First-principles data

crystal & space group & system & theory & remark & result \\
\hline
rubidium potassium cadmium oxide RbKCdO$_2$ & I4mm & - & SOGGA & - & directional harmonic mean hole mass ⟨1/m$_h$*⟩⁻¹ 2.131 m0 \\
GaSeF & Pnnm & - & OFR2 & doubtful & directional harmonic mean hole mass ⟨1/m$_h$*⟩⁻¹ 0.998 m0 \\
ordered Ba$_{0.25}$Sr$_{0.5}$Ca$_{0.25}$O & P4/mmm & - & DFT-r2SCAN & doubtful: two programs disagree under PBEsol & directional harmonic mean hole mass ⟨1/m$_h$*⟩⁻¹ 0.853 m0; energy of mixing ΔE$_{mix}$ (reference states: Sr$_3$CaO$_4$ and Ba$_3$CaO$_4$, both in space group Pm$\bar{3}$m) 34.34 meV per atom \\
calcium cadmium iodide CaCdI$_4$ & C2/m & atomically thin sheet, layer count 2 & r²SCAN+D3(BJ)+SOC & - & directional harmonic mean hole mass ⟨1/m$_h$*⟩⁻¹ 0.568 m0 \\
BaSrAgSbO6 & I-4 & - & DFT (LDA) & - & directional harmonic mean hole mass ⟨1/m$_h$*⟩⁻¹ 1.626 m0 \\
HgAg$_2$SiOSe$_3$ & Cm & - & BEEF-vdW & - & directional harmonic mean hole mass ⟨1/m$_h$*⟩⁻¹ 0.599 m0 \\
cesium potassium gold carbide CsK$_2$Au$_3$C$_6$ & C2/m & - & WC & - & directional harmonic mean hole mass ⟨1/m$_h$*⟩⁻¹ 0.756 m0 \\
lead cadmium sulfide Pb$_3$CdS$_4$ & Imm2 & - & r²SCAN+rVV10 & - & directional harmonic mean hole mass ⟨1/m$_h$*⟩⁻¹ 0.244 m0 \\
AgCs$_5$O$_2$Te & P4/mmm & - & rMS-RPBEl & doubtful & directional harmonic mean hole mass ⟨1/m$_h$*⟩⁻¹ 1.783 m0 \\
Nb$_3$TeCl$_7$ & P$\bar{3}$m1 & - & rVV10 & - & directional harmonic mean hole mass ⟨1/m$_h$*⟩⁻¹ 2.280 m0 \\
barium tin telluride BaSn$_2$Te$_3$ & P$\bar{3}$m1 & - & DFT-PBEsol & - & directional harmonic mean hole mass ⟨1/m$_h$*⟩⁻¹ 0.183 m0; Voigt–Reuss–Hill shear modulus 23.06 GPa; VRH-averaged elastic modulus E 58.19 GPa; elastic tensor component C$_{11}$ 67.85 GPa; elastic tensor component C$_{12}$ 17.61 GPa \\
ordered Sc$_{0.4}$In$_{0.2}$Ga$_{0.4}$N & C2/m & - & TASK & - & directional harmonic mean hole mass ⟨1/m$_h$*⟩⁻¹ 0.672 m0 \\
barium tantalum oxide BaTa$_2$O$_6$ & C2/m & - & DFT-PBEsol & - & directional harmonic mean hole mass ⟨1/m$_h$*⟩⁻¹ 1.256 m0; Voigt–Reuss–Hill shear modulus 44.34 GPa; VRH-averaged elastic modulus E 114.8 GPa; Poisson's ratio from the Hill-averaged bulk and shear moduli 0.294; polycrystalline longitudinal sound velocity 4.631 km/s \\
AtBr$_2$Cl & Cmc2$_1$ & - & HSE06+D3(BJ) & - & directional harmonic mean hole mass ⟨1/m$_h$*⟩⁻¹ 1.306 m0; Voigt–Reuss–Hill shear modulus 5.56 GPa; VRH-averaged elastic modulus E 14.73 GPa; maximum phonon frequency at Γ (simulation cell) 301.7 cm^-1; energy of mixing ΔE$_{mix}$ (reference states: AtCl$_3$ and AtBr$_3$, both in space group Cmc21) -6.974 meV per atom; Poisson's ratio from the Hill-averaged bulk and shear moduli 0.324 \\
GaBAl$_3$N$_5$ & Cm & - & PBEsol+D3 & doubtful & directional harmonic mean hole mass ⟨1/m$_h$*⟩⁻¹ 0.841 m0 \\
Sr$_3$As$_2$P & P$\bar{6}$2m & - & DFT-r2SCAN & - & directional harmonic mean hole mass ⟨1/m$_h$*⟩⁻¹ 0.586 m0 \\